rhombohedral Co1 Ge4 Mn3 (R3), at 4 GPa | PBEsol | magnetic moment: 0.75 μB per atom
L12 AlNi$_3$, at the lattice parameters of MnNi$_3$ | LDA | magnetic moment: 0.00 μB per atom; vs experiment: unstrained AlNi3 (L12, Pm-3m): saturation moment per atom = 0.0575 μB